Simulation summary

Task: estimate the VASP (HSE06 single points, Freysoldt) result for vacancy on a threefold site in 4.9 nm of HfO$_2$ with a 3.3 nm SiO$_2$ underlayer.
Answer: E$_{binding}$ 0.000 eV, memory window 4.80 V, base-10 logarithm of the retention time t$_{ret}$ in s 7.39 and log₁₀ of the erasing time in s 0.0203